Calculated properties

Q: What does LDA give for ScInN₂(001) surface in I4₁/amd (9.1-Å-thick slab)?
A: The ionisation energy is 4.19 eV.

Task: estimate the LDA result for BeGeAs₂(11-20) surface in R3m (3.8-Å-thick slab).
Answer: ionisation energy 5.52 eV

Q: What does PW91 give for the (110) facet of galena (PbS) (4.3-Å-thick slab)?
A: The ionisation energy is 4.86 eV.
Experiment gives PbS (Fm-3m) an ionisation energy of 5 eV (photoemission threshold).

Task: estimate the vdW-DF-cx result for a 2D sheet of SnGeSb₄Se₈ in Cm (1-layer) (remark: doubtful).
Answer: ionisation energy 5.50 eV

Q: What does PBE+D3(BJ) give for SnSiGe₂(11-20) surface in R3m (hydrogen-terminated film, 8.2 Å thick)?
A: The ionisation energy is 4.43 eV.

Q: What does r²SCAN give for a 2D sheet of ScGe₂SbSe₅ (remark: doubtful)?
A: The ionisation energy is 6.43 eV.

Q: What does PBE+D3 give for a 2D sheet of Sb₂SeTe₂ in R3m (3-layer) (remark: doubtful)?
A: The ionisation energy is 4.19 eV.

Task: estimate the PBEsol result for a 2D sheet of GeSi₃H (Cl substituted for the outermost H atoms).
Answer: ionisation energy 5.67 eV

Q: What does PBEsol+U give for TiSiO₄(100) surface in Cmmm (9.4-Å-thick slab)?
A: The ionisation energy is 7.58 eV.

Q: What does PBE give for the (001) surface of ScAlO3 in C2/m (19.2 Å film)?
A: The ionisation energy is 6.06 eV.

Task: estimate the PBE+D4 result for the (11-20) surface of TeO3 in R-3c (5.1 Å film).
Answer: ionisation energy 8.73 eV

Task: estimate the BLYP+D3(BJ) result for a film with its surfaces parallel to the (110) planes of AlAs (thickness ~10 Å, P replacing the outermost As atoms).
Answer: ionisation energy 5.04 eV

Q: What does PBE give for m-ZrO₂(001) surface (10.6-Å-thick slab)?
A: The ionisation energy is 7.12 eV.

Task: estimate the rev-vdW-DF2 result for a sheet of SnGeSSe in Pmc21 (3 layers) (remark: doubtful).
Answer: ionisation energy 5.01 eV

Q: What does r²SCAN give for Si(001) surface (hydrogen-terminated film, 9.5 Å thick)?
A: The ionisation energy is 5.26 eV.

Task: estimate the PBEsol result for a film with its surfaces parallel to the (0001) planes of Ge₃N₄ (thickness ~8 Å, Sb replacing the outermost N atoms).
Answer: ionisation energy 5.17 eV

Task: estimate the PBE+D3(BJ) result for a 2D sheet of HfSnSe₄ in C2/m (2-layer).
Answer: ionisation energy 5.73 eV

Task: estimate the PBE0@PBE result for KLiZnS₂(100) surface in I-4m2 (7.8-Å-thick slab).
Answer: ionisation energy 6.57 eV

Task: estimate the PBE result for the (001) surface of HfTiO4 in P21/c (10.4 Å film).
Answer: ionisation energy 6.55 eV

Q: What does PW91 give for Ga₃P₂As(100) surface in I-4m2 (7.7-Å-thick slab)?
A: The ionisation energy is 5.10 eV.

Task: estimate the HSE06 result for a 2D sheet of GeSb₂Se₂Te₂ in R3m (1-layer) (remark: doubtful).
Answer: ionisation energy 6.24 eV

Task: estimate the PBE result for a film with its surfaces parallel to the (001) planes of YN (slab thickness of about 12 Å).
Answer: ionisation energy 3.14 eV

Task: estimate the r²SCAN+D4 result for HgMgSeTe(11-20) surface in R3m (6.7-Å-thick slab).
Answer: ionisation energy 5.60 eV

Task: estimate the PBE0@PBE result for a film with its surfaces parallel to the (11-20) planes of GeTe (thickness ~13 Å, Cd replacing the outermost Ge atoms).
Answer: ionisation energy 5.30 eV